compound & space group & case & functional & remark & formation energy [eV] \\
\hline
Cd6Zn2SSe7 & P3m1 & neutral Zn-on-Cd antisite (site 3 of 6), 48-atom cell, from the pure elements & PBEsol & - & -0.21 \\
ordered In0.25Ga0.75Se0.875S0.125 & P3m1, #156 & neutral missing selenium atom (VSe) (site 6 of 7), relative to the pure elements, supercell of 48 atoms & HSE06+D3(BJ) & doubtful: it includes the strain energy of another functional's geometry & 3.52 \\
La5YIn6 & C2/m, #12 & neutral missing lanthanum atom (VLa) (site 1 of 3), relative to the pure elements, supercell of 24 atoms & optPBE-vdW & doubtful: it includes the strain energy of another functional's geometry & 1.76 \\
MgInAl & I4mm, #107 & neutral magnesium-on-aluminum antisite defect (MgAl), relative to the pure elements, supercell of 27 atoms & SevenNet-l3i5 (machine-learned potential) & - & -0.24 \\
In3Ga5Se4S4 & P1 & neutral Se vacancy (site 1 of 4), 32-atom cell, from the pure elements & rVV10 & - & 1.79 \\
MgZr3 & Pmmn, #59 & neutral missing magnesium atom (VMg), 32-atom supercell, Mg-rich conditions & r2SCAN-L & doubtful: it includes the strain energy of another functional's geometry & 2.53 \\
FeAl3Si2 & I4cm, #108 & neutral missing iron atom (VFe), relative to the pure elements, supercell of 24 atoms & r2SCAN+rVV10 & - & 2.58 \\
PdCuZn2 & P4/mmm, #123 & neutral missing palladium atom (VPd), relative to the pure elements, supercell of 32 atoms & rev-vdW-DF2 & doubtful: it includes the strain energy of another functional's geometry & 1.45 \\
CaLa2Bi9 & P4/mmm, #123 & neutral hydrogen in an interstitial position (H_{i}), relative to the pure elements, supercell of 24 atoms & r2SCAN+rVV10 & - & 1.01 \\
Fe4Co3Ni3 & Pm, #6 & neutral missing nickel atom (VNi) (next to 4 Co, 6 Fe and 2 Ni), relative to the pure elements, supercell of 40 atoms & r2SCAN & doubtful: the cells may differ in a second way, such as a distortion that only some of them made, so their differences needn't come from the stated change & 1.33 \\
Ag4BiSb & F-43m, #216 & neutral bismuth-on-antimony antisite defect (BiSb), relative to the pure elements, supercell of 48 atoms & r2SCAN+rVV10 & doubtful & -0.31 \\
In5AlP4Sb2 & P3m1, #156 & neutral aluminum-on-antimony antisite defect (AlSb) (site 2 of 2), relative to the pure elements, supercell of 36 atoms & TM & doubtful: it includes the strain energy of another functional's geometry & 1.24 \\
Hf2Ti6C5 & Cm, #8 & neutral missing carbon atom (VC) (site 1 of 4), relative to the pure elements, supercell of 26 atoms & r2SCAN & - & 3.27 \\
Ti2Nb3CN4 & P-6m2, #187 & neutral missing carbon atom (VC), relative to the pure elements, supercell of 40 atoms & PET-OMAD-S (machine-learned potential) & - & 0.59 \\
CsCu3S2 & P-3m1 & neutral S vacancy, 36-atom cell, from the pure elements & MACE-MPA-0+D3(BJ) (machine-learned potential) & - & 3.24 \\
Mg15Sb & P-6m2 & neutral Ar interstitial, 48-atom cell, Sb-rich & PET-OMat-S (machine-learned potential) & - & 2.75 \\
Pd9AuSn2 & P4/mmm, #123 & neutral gold-on-tin antisite defect (AuSn), relative to the pure elements, supercell of 24 atoms & HSE06 & doubtful: it includes the strain energy of another functional's geometry & 2.11 \\
Y2ZrO5 & C2/c, #15 & neutral yttrium self-interstitial (Y_{i}), relative to the pure elements, supercell of 32 atoms & r2SCAN & - & 3.68 \\
Hf3Ru2Ir & P4/mmm, #123 & neutral missing ruthenium atom (VRu), relative to the pure elements, supercell of 24 atoms & BLYP & doubtful: it includes the strain energy of another functional's geometry & 1.48 \\
SrLaCuTe3 & P-1, #2 & neutral copper-on-lanthanum antisite defect (CuLa), relative to the pure elements, supercell of 36 atoms & WC & doubtful: it includes the strain energy of another functional's geometry & 5.78 \\
Li2MoOF5 & Cm, #8 & neutral molybdenum-on-lithium antisite defect (MoLi), relative to the pure elements, supercell of 27 atoms & r2SCAN & doubtful & 4.51 \\
Ti3Ta2Nb2Ru7 & Pm, #6 & neutral missing titanium atom (VTi) (site 3 of 3), relative to the pure elements, supercell of 28 atoms & TM & doubtful: it includes the strain energy of another functional's geometry & 3.43 \\
Li2BaAs2 & I4/mmm & neutral Li-on-As antisite, 45-atom cell, from the pure elements & SCAN+rVV10 & doubtful: it includes the strain energy of another functional's geometry & 2.07 \\
YScSe2 & P4/mmm, #123 & neutral scandium-on-selenium antisite defect (ScSe) (next to 4 Sc and 2 Y), relative to the pure elements, supercell of 32 atoms & r2SCAN+D3(BJ)-ATM+SOC & doubtful: it includes the strain energy of another functional's geometry & 5.42 \\